formula, symmetry, case, method, remark, result
HgP2, #194, "Va_{Hg}^0, Hg-rich", r2SCAN+rVV10, -, unrelaxed formation energy 0.47 eV; change of net moment 0.0 μB
Pt2Te3, #166, "Va_{Te}^0, site 6c at 0 0 0.36, Te-rich", r2SCAN+rVV10, -, unrelaxed formation energy 2.33 eV; change of net moment 0.0 μB
Nb4Cr2Si5, Ibam, "neutral Nb vacancy, site 8j at 0.24 0.44 0, Nb-rich", DFT (r2SCAN), -, unrelaxed formation energy 2.86 eV; change of net moment 0.0 μB
Ba2O3Zn, #15, "Va_{Ba}^0, site 8f at 0.23 0.21 0.35, Ba-rich", DFT (r2SCAN), -, unrelaxed formation energy 8.67 eV; change of net moment 2 μB
ordered W0.5Mo0.5S2, #38, "Va_{W}^0, W-rich", r2SCAN+rVV10, -, unrelaxed formation energy 7.42 eV; change of net moment 0.0 μB
epsilon-indium monoselenide, -, "Va_{In}^0, site 2h at 1/3 2/3 0.42, In-rich", r2SCAN+rVV10, -, unrelaxed formation energy 3.96 eV
Al7Ca3Cu2, #166, "Va_{Cu}^0, Cu-rich", DFT (r2SCAN), -, unrelaxed formation energy 0.98 eV; change of net moment 0.0 μB
ordered Mg0.2Cd0.8S, #82, "Va_{S}^0, site 2c at 0 0.5 0.25, S-rich", r2SCAN+rVV10, -, unrelaxed formation energy 3.75 eV; change of net moment 0.0 μB
GaLaMg, #189, "Va_{Mg}^0, Mg-rich", DFT (r2SCAN), -, unrelaxed formation energy 1.62 eV
B2CaO8Si2, #62, "Va_{B}^0, B-rich", DFT (r2SCAN), -, unrelaxed formation energy 12.45 eV; change of net moment 1 μB
3R-TaSe2, R3m, "neutral Ta vacancy, Ta-rich", r2SCAN+rVV10, -, unrelaxed formation energy 5.10 eV; change of net moment 5 μB
Nb2CrB2, P4/mbm, "neutral B vacancy, B-rich", DFT (r2SCAN), -, unrelaxed formation energy 3.36 eV; change of net moment 1.9 μB
Cs2LiNbS4, P-1, "neutral Li vacancy, Li-rich", r2SCAN+rVV10, -, unrelaxed formation energy 3.83 eV; change of net moment 0.9 μB
NiPd2Pt2, #139, "Va_{Pt}^0, Pt-rich", DFT (r2SCAN), -, unrelaxed formation energy 1.83 eV; change of net moment -1.1 μB
rocksalt vanadium nitride, -, "Va_{V}^0, V-rich", DFT (r2SCAN), -, unrelaxed formation energy 3.06 eV; change of net moment 0.3 μB
BBaF10P, #189, "Va_{Ba}^0, site 2d at 1/3 2/3 0.5, Ba-rich", DFT (r2SCAN), -, unrelaxed formation energy 16.29 eV; change of net moment 2 μB
monocalcium aluminate, #11, "Va_{Ca}^0, Ca-rich", DFT (r2SCAN), -, unrelaxed formation energy 11.23 eV
ordered Zr0.25Ti0.75N, #221, "Va_{Zr}^0, Zr-rich", DFT (r2SCAN), -, unrelaxed formation energy 4.57 eV; change of net moment 0.0 μB
Ba2LaNbO6, #12, "Va_{O}^0, site 4i at 0.27 0 0.2, O-rich", DFT (r2SCAN), -, unrelaxed formation energy 6.77 eV; change of net moment 0.0 μB
Ba2GaGeN, #11, "Va_{Ge}^0, Ge-rich", r2SCAN+rVV10, -, unrelaxed formation energy 2.13 eV
AgZn2GaSe4, I-42m, "neutral Ga vacancy, Ga-rich", DFT (r2SCAN), -, unrelaxed formation energy 4.57 eV; change of net moment 1 μB
fluorite-type purple plague, -, "Va_{Al}^0, Al-rich", DFT (r2SCAN), -, unrelaxed formation energy 1.98 eV
Ag2Ba2NiO2Se2, #139, "Va_{O}^0, O-rich", DFT (r2SCAN), -, unrelaxed formation energy 4.29 eV; change of net moment 0.0 μB
SrCa5Cd3, P63/mcm, "neutral Sr vacancy, Sr-rich", DFT (r2SCAN), "Another defect let the crystal relax to a form that is 10 meV per atom lower, so the crystal may be unstable, though in a metal so small a gain may come from the sampling of k-points", unrelaxed formation energy 1.00 eV